Crystal & Space group & Case & Theory & Result \\
\hline
NiAu$_4$Ag & P4/mmm, No. 123 & applied [100]–[001] shear of +1.5% & GGA-PBEsol & lowest optical phonon frequency at Γ (imaginary shown as negative) 49.83 cm-1 \\
BaTl$_2$Te$_4$ & Cccm, No. 66 & - & HSE & cell volume per atom 39.5 A^3/atom \\
ordered Ga$_{0.5}$Al$_{0.5}$Bi & I$\bar{4}$2d, No. 122 & - & GGA-PBEsol & cell volume per atom 31.9 A^3/atom \\
In$_6$Al$_2$P$_5$As$_3$ & Cm, No. 8 & - & GGA-PBEsol & lowest optical phonon frequency at Γ (imaginary shown as negative) 44.09 cm-1 \\
MgZn2S3 & P3m1 & +1% biaxial strain in the (0001) plane, other dimensions held & r²SCAN & average nearest-neighbor distance 2.361 Å; minimum first-shell distance around Mg 2.415 Å; maximum distance from Mg to its first-shell neighbors 2.461 Å \\
Zr$_3$Te$_2$Se & R32, No. 155 & - & r²SCAN+SOC & formation energy from the elements -1.17 eV per atom \\
Hf2Zr3VN6 & P-62m & - & SevenNet-l3i5 (machine-learned potential) & Voigt–Reuss–Hill shear modulus 115.4 GPa; Hill-averaged Young's modulus 295.0 GPa; elastic modulus C$_{11}$ 378.2 GPa; elastic modulus C$_{12}$ 146.2 GPa; elastic modulus C$_{13}$ 123.1 GPa; elastic modulus C$_{33}$ 460.6 GPa \\
Co$_3$Ni & Pm$\bar{3}$m, No. 221 & pressurized to 1.5 GPa & GGA-PBEsol & cell volume per atom 10.3 A^3/atom \\